Crystal	Space group	System	Theory	Remark	Result
Al2Ta5ZrC4	#164	substitutional Ti impurity at the Ta site (site 3 of 3), 1 of 20 replaced	HSE06	-	substitution energy -0.7 eV
ZnCu4Ni4	#139	-	r²SCAN+SOC	-	density of states within about 0.4 eV of the Fermi level 0.932 states/eV per atom
AlZn3Ca	#107	substitutional In impurity at the Zn site (4-fold site), 1 of 15 replaced	AM05	-	density of states within about 0.4 eV of the Fermi level 0.400 states/eV per atom
FeGeO3 clinopyroxene	C2/c	(001) surface, 5.0 Å film	PBEsol	-	largest spin moment on one atom 3.282 μB
Hg3Cd3S4Te2	#156	substitutional I impurity at the Te site (site 1 of 2), 1 of 6 replaced	HSE06	doubtful: it includes the strain energy of another functional's geometry	substitution energy 0.1 eV
Co2Fe3	#123	-	HSE06	doubtful: it includes the strain energy of another functional's geometry	energy of formation -0.3 eV per atom
GaPd2Ca2	#15	(100) surface plane, 4.8 Å thick layer	HSE06	-	work function 2.9 eV
SnRaF6	#148	(11-20) surface plane, 3.8 Å thick layer	HISS+SOC	-	ionization potential 11.4 eV
Pt8Fe2Mn	#12	(001) surface plane, 11.8 Å thick layer	LDA	-	work function 5.1 eV
SrCaZn2Cl8	I-4	-	SevenNet-0 (machine-learned potential)	-	bulk modulus 33 GPa
TaNiO4	#109	neutral missing O atom (next to 2 Ni and 1 Ta), supercell of 36 atoms	r²SCAN	-	net spin moment of the cell 8 μB; largest spin moment on one atom 1.433 μB
ZrPt2Si2	P4/nmm	neutral Zr-on-Pt antisite (5-fold site), 40-atom cell, from the pure elements	HSE06	doubtful: it includes the strain energy of another functional's geometry	defect formation energy 3.9 eV